Relaxed structures from a DFT study of Ge on As's site at the B core of the 90° Shockley partial in BAs (F-43m)

They can include metastable forms and reference structures, such as a clean host or a free molecule. Learned potentials proposed many of the starting structures, and made any amorphous part.

The defect in the dipole's cell (As287B288Ge, charge +1), relaxed in r2SCAN:
576
Lattice="16.5858 -16.6472 0.0114 18.557 16.6472 -0.0169 0 0 13.5337" pbc="T T T"
As 17.332 -14.204 0.009
B 19.245 -13.494 0.011
As 13.287 -11.441 0.012
As 19.155 -11.423 0.008
B 15.239 -10.736 0.013
B 21.073 -10.707 0.006
As 9.282 -8.685 0.015
As 15.203 -8.654 0.012
As 21.043 -8.651 0.005
B 17.161 -7.965 0.011
As 17.178 -5.889 0.014
As 22.988 -5.917 0.005
B 24.933 -5.26 0.022
B 13.261 -5.175 0.012
B 19.142 -5.203 0.01
As 24.964 -3.209 0.031
As 13.342 -3.087 0.017
As 19.223 -3.129 0.013
B 21.195 -2.45 0.003
B 3.216 -2.439 0.006
B 15.356 -2.414 0.016
As 3.016 -0.345 0.03
As 15.574 -0.34 0.034
B 1 0.359 0.004
B 6.784 0.423 0.025
B 17.559 0.352 0.01
As 17.796 2.424 0.016
As 29.999 2.376 0.011
B 25.824 3.013 0.034
B 19.785 3.118 0.01
B 31.94 3.129 0.003
B 14.017 3.187 0.026
As 25.849 5.131 0.014
As 14.086 5.237 0.02
As 19.891 5.193 0.009
B 27.841 5.842 0.004
B 16.028 5.908 0.012
B 21.873 5.874 0.009
B 10.26 5.963 0.001
As 10.255 7.99 0.002
As 16.057 7.968 0.009
As 21.907 7.96 0.004
B 12.195 8.645 0.021
B 17.997 8.661 0.003
B 23.876 8.651 0.006
As 12.184 10.682 0.034
As 17.979 10.732 -0.002
As 23.861 10.747 -0.005
B 14.106 11.376 -0.004
B 19.916 11.431 -0.005
As 19.837 13.508 -0.007
B 15.942 14.18 -0.013
B 26.906 -2.583 0.108
As 12.083 2.569 0.054
B 11.614 0.587 0.34
As 27.213 -0.588 0.41
B 9.977 0.584 1.103
As 29.489 -0.555 1.539
As 10.314 -3.017 1.606
As 9.341 2.555 1.568
As 14.411 -14.213 1.701
B 16.337 -13.499 1.702
As 16.238 -11.427 1.701
As 22.045 -11.395 1.688
B 12.257 -10.782 1.704
B 18.174 -10.729 1.7
As 12.236 -8.671 1.699
As 18.137 -8.658 1.7
As 23.934 -8.644 1.683
B 8.292 -7.968 1.706
B 14.211 -7.968 1.706
B 20.08 -7.963 1.698
B 25.876 -7.997 1.702
As 25.873 -5.97 1.709
As 14.228 -5.873 1.709
As 20.095 -5.899 1.701
As 8.291 -5.843 1.692
B 16.212 -5.194 1.708
B 22.045 -5.22 1.698
B 10.282 -5.132 1.655
As 22.111 -3.153 1.7
As 4.246 -3.107 1.704
As 16.295 -3.114 1.714
B 29.701 -2.581 1.694
B 24.063 -2.493 1.716
B 6.209 -2.374 1.715
B 12.392 -2.354 1.694
B 18.284 -2.427 1.705
As 18.481 -0.354 1.698
As 24.236 -0.409 1.684
B 20.483 0.341 1.671
B 33.236 0.349 1.669
B 3.976 0.378 1.736
B 14.705 0.369 1.74
As 14.911 2.444 1.718
As 20.745 2.409 1.694
As 3.647 2.455 1.691
B 28.873 2.981 1.701
B 16.87 3.129 1.71
B 22.781 3.074 1.693
B 5.525 3.197 1.677
B 11.19 3.322 1.709
As 28.829 5.118 1.692
As 16.97 5.2 1.704
As 22.859 5.165 1.696
As 11.213 5.323 1.708
B 24.86 5.831 1.715
B 13.15 5.944 1.708
B 18.931 5.892 1.7
B 7.366 5.974 1.651
As 13.164 7.979 1.711
As 18.968 7.968 1.696
As 24.878 7.952 1.699
B 15.094 8.66 1.7
B 20.926 8.661 1.693
As 15.075 10.714 1.697
As 20.911 10.745 1.689
B 16.995 11.42 1.689
B 22.867 11.453 1.688
As 16.919 13.487 1.681
B 18.83 14.198 1.679
As 18.627 16.29 1.675
B 27.804 -5.317 1.757
As 27.798 -3.291 1.799
As 6.047 -0.269 1.823
As 12.744 -0.283 1.794
As 26.738 2.312 1.774
B 26.193 0.283 1.938
As 9.874 -0.241 3.082
B 9.408 -2.302 3.302
As 32.279 -0.384 3.33
B 23.302 0.304 3.346
B 30.237 0.31 3.309
B 8.349 3.293 3.267
As 8.334 5.311 3.323
As 17.334 -14.203 3.39
B 19.244 -13.489 3.39
As 13.282 -11.448 3.392
As 19.152 -11.423 3.389
B 15.237 -10.741 3.392
B 21.071 -10.718 3.384
As 9.28 -8.685 3.396
As 15.203 -8.659 3.394
As 21.038 -8.663 3.387
B 11.25 -7.955 3.388
B 17.161 -7.968 3.393
B 22.969 -7.98 3.38
As 17.179 -5.892 3.396
As 22.972 -5.941 3.389
As 11.257 -5.837 3.375
B 24.913 -5.316 3.394
B 13.252 -5.161 3.403
B 19.141 -5.204 3.393
B 7.31 -5.115 3.392
As 24.927 -3.298 3.399
As 30.639 -3.208 3.404
As 13.312 -3.065 3.418
As 19.222 -3.132 3.394
As 7.296 -2.977 3.383
B 3.197 -2.438 3.385
B 15.342 -2.408 3.413
B 21.186 -2.448 3.39
As 21.348 -0.372 3.376
As 2.972 -0.344 3.382
B 0.996 0.358 3.369
B 17.568 0.353 3.417
As 17.803 2.425 3.401
As 23.715 2.362 3.415
As 29.968 2.383 3.371
As 12.039 2.487 3.392
As 6.473 2.563 3.383
B 13.985 3.148 3.405
B 19.793 3.115 3.39
B 31.928 3.118 3.37
As 25.844 5.126 3.432
As 14.07 5.213 3.398
As 19.896 5.194 3.389
B 27.84 5.836 3.393
B 16.017 5.893 3.394
B 21.881 5.877 3.387
B 10.253 5.979 3.387
As 10.253 8.001 3.394
As 16.05 7.957 3.39
As 21.915 7.969 3.383
B 12.197 8.642 3.406
B 17.991 8.655 3.387
B 23.891 8.67 3.386
As 12.19 10.673 3.423
As 17.973 10.726 3.381
As 23.887 10.782 3.378
B 14.103 11.385 3.395
B 19.909 11.425 3.378
As 19.827 13.5 3.369
B 15.936 14.18 3.369
B 26.824 -2.594 3.507
As 15.56 -0.335 3.453
B 11.81 0.4 3.473
B 25.814 3.006 3.476
B 6.933 0.57 3.665
As 26.512 -0.592 3.812
B 8.568 0.569 4.407
As 24.224 -0.565 4.931
As 9.192 2.528 4.938
As 29.481 -0.412 5.05
B 33.216 0.347 5.032
B 7.369 5.96 5.035
As 18.619 16.289 5.035
As 14.393 -14.217 5.08
B 16.326 -13.504 5.081
As 16.231 -11.431 5.084
As 22.036 -11.383 5.083
B 12.282 -10.749 5.086
B 18.168 -10.732 5.081
As 12.252 -8.654 5.08
As 18.132 -8.662 5.085
As 23.936 -8.648 5.069
B 8.289 -7.972 5.088
B 14.22 -7.959 5.086
B 20.073 -7.971 5.08
B 25.873 -7.983 5.093
As 25.873 -5.954 5.1
As 14.236 -5.871 5.089
As 20.085 -5.911 5.085
As 8.287 -5.849 5.084
B 27.808 -5.304 5.126
B 16.217 -5.193 5.089
B 22.03 -5.244 5.081
B 10.272 -5.129 5.072
As 22.081 -3.194 5.082
As 4.218 -3.128 5.071
As 16.304 -3.116 5.095
As 10.29 -3.008 5.055
B 24.021 -2.579 5.076
B 29.66 -2.506 5.084
B 6.159 -2.379 5.061
B 12.338 -2.35 5.132
B 18.291 -2.426 5.089
As 18.49 -0.353 5.102
As 5.789 -0.292 5.119
B 20.472 0.346 5.078
B 3.837 0.373 5.086
As 14.891 2.441 5.103
As 20.732 2.416 5.087
As 3.633 2.462 5.07
B 16.863 3.123 5.091
B 22.75 3.096 5.085
B 28.956 3.085 5.091
B 5.515 3.221 5.072
B 11.131 3.184 5.072
As 11.179 5.242 5.072
As 16.966 5.197 5.086
As 22.849 5.179 5.084
As 28.88 5.171 5.079
B 13.124 5.904 5.088
B 18.929 5.886 5.081
B 24.847 5.854 5.099
As 13.149 7.953 5.092
As 18.965 7.962 5.078
As 24.872 7.961 5.083
B 15.086 8.639 5.081
B 20.923 8.652 5.076
As 15.073 10.693 5.077
As 20.904 10.735 5.069
B 16.991 11.415 5.072
B 22.855 11.437 5.068
As 16.918 13.487 5.062
B 18.829 14.197 5.058
As 27.797 -3.273 5.16
B 14.585 0.374 5.161
As 26.988 2.347 5.163
As 12.511 -0.263 5.262
B 27.531 0.306 5.324
As 8.65 -0.271 6.413
B 9.125 -2.335 6.679
As 21.428 -0.381 6.734
As 32.356 -0.377 6.739
B 23.481 0.304 6.703
B 30.415 0.305 6.71
As 23.753 2.371 6.746
As 6.484 2.497 6.748
B 8.341 3.262 6.664
As 8.323 5.287 6.72
As 17.322 -14.203 6.775
B 19.234 -13.488 6.769
As 13.287 -11.441 6.779
As 19.149 -11.419 6.773
B 15.239 -10.736 6.78
B 21.066 -10.699 6.767
As 9.282 -8.686 6.78
As 15.203 -8.654 6.78
As 21.04 -8.647 6.773
B 11.253 -7.963 6.77
B 17.161 -7.965 6.779
B 22.979 -7.969 6.766
As 11.266 -5.853 6.759
As 17.178 -5.889 6.782
As 22.988 -5.919 6.776
B 24.933 -5.26 6.79
B 7.254 -5.179 6.773
B 13.259 -5.174 6.782
B 19.142 -5.203 6.778
As 24.964 -3.209 6.799
As 30.642 -3.225 6.76
As 7.171 -3.087 6.756
As 13.338 -3.086 6.79
As 19.223 -3.13 6.781
B 21.195 -2.451 6.771
B 3.195 -2.443 6.773
B 15.352 -2.415 6.786
As 2.946 -0.35 6.777
As 15.564 -0.341 6.809
B 0.962 0.356 6.77
B 6.71 0.414 6.785
B 17.553 0.352 6.785
As 17.793 2.423 6.784
As 29.999 2.376 6.778
As 12.068 2.557 6.801
B 25.824 3.013 6.8
B 19.783 3.117 6.778
B 31.939 3.129 6.77
B 14.004 3.18 6.786
As 25.849 5.131 6.781
As 14.078 5.23 6.782
As 19.89 5.191 6.775
B 27.842 5.841 6.766
B 16.021 5.903 6.777
B 21.872 5.872 6.775
B 10.25 5.951 6.758
As 10.252 7.981 6.765
As 16.053 7.963 6.775
As 21.905 7.957 6.771
B 12.191 8.639 6.785
B 23.874 8.649 6.774
B 17.993 8.657 6.769
As 12.183 10.678 6.8
As 17.973 10.727 6.764
As 23.856 10.744 6.764
B 14.104 11.374 6.762
B 19.909 11.425 6.762
As 19.824 13.501 6.752
B 15.941 14.178 6.754
B 26.906 -2.583 6.876
B 11.597 0.574 7.073
As 27.214 -0.588 7.177
B 9.935 0.606 7.721
As 29.491 -0.556 8.307
As 9.337 2.546 8.291
As 22.035 -11.388 8.449
B 10.267 -5.125 8.424
As 10.288 -3 8.381
B 20.482 0.341 8.439
B 33.23 0.347 8.442
B 5.509 3.209 8.421
B 7.366 5.953 8.417
As 16.918 13.484 8.448
B 18.828 14.196 8.448
As 18.614 16.288 8.448
As 14.408 -14.214 8.47
B 16.334 -13.499 8.47
As 16.236 -11.427 8.469
B 12.257 -10.782 8.471
B 18.172 -10.729 8.467
As 12.235 -8.67 8.466
As 18.137 -8.658 8.468
As 23.936 -8.657 8.454
B 8.293 -7.972 8.466
B 14.21 -7.968 8.473
B 20.079 -7.963 8.467
B 25.875 -8.004 8.467
As 25.873 -5.975 8.475
As 8.28 -5.852 8.467
As 14.227 -5.873 8.478
As 20.095 -5.899 8.469
B 27.804 -5.32 8.523
B 16.211 -5.194 8.476
B 22.045 -5.221 8.467
As 22.112 -3.154 8.468
As 4.224 -3.126 8.461
As 16.292 -3.114 8.483
B 29.701 -2.582 8.461
B 24.063 -2.492 8.483
B 6.167 -2.41 8.468
B 12.367 -2.356 8.462
B 18.283 -2.428 8.473
As 18.48 -0.355 8.467
As 24.237 -0.409 8.45
As 5.897 -0.342 8.472
B 3.867 0.385 8.473
B 14.673 0.371 8.515
As 26.739 2.313 8.541
As 14.899 2.443 8.481
As 20.744 2.409 8.461
As 3.625 2.462 8.451
B 28.873 2.982 8.467
B 16.864 3.127 8.476
B 22.78 3.073 8.46
B 11.183 3.316 8.461
As 28.828 5.119 8.459
As 16.966 5.198 8.469
As 22.858 5.164 8.463
As 11.207 5.317 8.465
B 24.859 5.83 8.481
B 13.145 5.939 8.472
B 18.927 5.888 8.466
As 24.877 7.949 8.466
As 13.16 7.975 8.476
As 18.964 7.963 8.462
B 15.091 8.657 8.467
B 20.921 8.655 8.46
As 15.073 10.712 8.464
As 20.905 10.736 8.456
B 16.993 11.417 8.457
B 22.856 11.438 8.457
As 27.799 -3.292 8.566
As 12.688 -0.281 8.559
B 26.194 0.283 8.705
As 9.726 -0.272 9.833
B 8.374 3.207 10.028
B 22.971 -7.985 10.147
As 11.251 -5.834 10.139
Ge 7.275 -3.003 10.139
B 9.335 -2.327 10.077
As 21.35 -0.372 10.142
As 32.278 -0.385 10.102
B 23.303 0.304 10.112
B 30.236 0.31 10.078
B 0.989 0.357 10.146
As 29.967 2.384 10.139
As 6.444 2.55 10.125
B 31.927 3.118 10.138
As 8.329 5.267 10.093
As 21.912 7.962 10.15
As 17.973 10.725 10.149
As 23.891 10.769 10.143
B 19.908 11.422 10.146
As 19.828 13.497 10.138
B 15.938 14.179 10.138
As 17.331 -14.204 10.161
B 19.241 -13.486 10.159
As 13.282 -11.448 10.16
As 19.15 -11.422 10.158
B 15.236 -10.742 10.16
B 21.071 -10.72 10.153
As 9.278 -8.685 10.162
As 15.202 -8.66 10.162
As 21.038 -8.664 10.156
B 11.247 -7.954 10.153
B 17.161 -7.969 10.161
As 17.179 -5.893 10.163
As 22.973 -5.944 10.156
B 24.914 -5.318 10.161
B 13.247 -5.159 10.17
B 19.141 -5.204 10.161
B 7.302 -5.131 10.154
As 24.928 -3.299 10.166
As 30.64 -3.21 10.172
As 13.303 -3.061 10.184
As 19.222 -3.132 10.161
B 3.199 -2.448 10.154
B 15.335 -2.407 10.179
B 21.186 -2.447 10.156
As 2.963 -0.353 10.156
As 15.546 -0.335 10.219
B 17.56 0.353 10.182
B 6.433 0.546 10.183
As 17.798 2.424 10.166
As 23.715 2.362 10.181
As 12.033 2.509 10.156
B 25.814 3.007 10.243
B 19.79 3.114 10.156
B 13.988 3.153 10.171
As 25.843 5.126 10.199
As 14.07 5.218 10.164
As 19.893 5.191 10.155
B 27.84 5.836 10.159
B 16.018 5.894 10.16
B 21.877 5.873 10.153
B 10.251 5.961 10.152
As 10.247 7.991 10.159
As 16.05 7.958 10.157
B 12.194 8.635 10.172
B 17.991 8.654 10.154
B 23.882 8.663 10.153
As 12.187 10.669 10.19
B 14.102 11.382 10.162
B 26.825 -2.595 10.274
B 11.767 0.443 10.251
As 26.513 -0.592 10.578
B 9.176 0.6 11.542
As 24.224 -0.566 11.697
As 14.394 -14.217 11.849
As 12.251 -8.654 11.845
As 23.94 -8.654 11.834
B 20.074 -7.973 11.848
As 8.281 -5.858 11.838
B 22.03 -5.244 11.846
B 10.265 -5.132 11.836
As 22.08 -3.194 11.847
As 4.229 -3.129 11.845
As 10.285 -3.011 11.806
B 24.021 -2.579 11.842
B 6.171 -2.41 11.828
As 29.479 -0.412 11.818
B 20.472 0.346 11.841
B 33.221 0.347 11.805
B 3.868 0.387 11.838
As 3.638 2.464 11.838
As 9.27 2.591 11.759
As 28.879 5.173 11.847
As 11.202 5.28 11.847
B 7.377 5.948 11.805
B 18.93 5.886 11.848
As 18.966 7.963 11.845
As 24.871 7.96 11.849
B 15.092 8.646 11.849
B 20.924 8.653 11.842
As 15.077 10.698 11.845
As 20.908 10.735 11.836
B 16.995 11.418 11.839
B 22.86 11.435 11.83
As 16.924 13.489 11.832
B 18.837 14.198 11.83
As 18.63 16.289 11.814
B 16.328 -13.505 11.852
As 16.232 -11.431 11.853
As 22.044 -11.389 11.85
B 12.281 -10.749 11.852
B 18.169 -10.734 11.852
As 18.132 -8.664 11.853
B 8.291 -7.975 11.86
B 14.219 -7.959 11.852
B 25.874 -7.986 11.86
As 25.873 -5.955 11.866
As 14.235 -5.872 11.853
As 20.086 -5.912 11.851
B 27.808 -5.305 11.892
B 16.217 -5.193 11.855
As 27.797 -3.274 11.926
As 16.303 -3.117 11.859
B 29.66 -2.506 11.852
B 18.291 -2.426 11.854
B 12.328 -2.349 11.9
As 18.491 -0.353 11.863
As 5.869 -0.34 11.892
B 14.576 0.377 11.924
As 26.987 2.347 11.93
As 14.889 2.444 11.871
As 20.731 2.416 11.853
B 16.863 3.124 11.857
B 22.749 3.096 11.852
B 28.955 3.086 11.859
B 5.529 3.208 11.851
B 11.194 3.245 11.855
As 16.966 5.198 11.853
As 22.848 5.178 11.85
B 13.142 5.923 11.858
B 24.845 5.854 11.866
As 13.157 7.965 11.861
As 12.488 -0.255 12.038
B 27.53 0.307 12.091
As 8.745 -0.293 13.315
B 11.254 -7.965 13.536
B 22.979 -7.966 13.529
As 11.268 -5.857 13.519
B 7.262 -5.18 13.535
As 30.642 -3.223 13.527
As 7.186 -3.089 13.527
B 9.153 -2.364 13.451
As 21.428 -0.381 13.499
As 32.356 -0.376 13.506
B 23.481 0.304 13.469
B 30.414 0.306 13.477
As 23.753 2.371 13.513
As 6.512 2.498 13.528
B 8.368 3.272 13.469
As 8.334 5.299 13.499
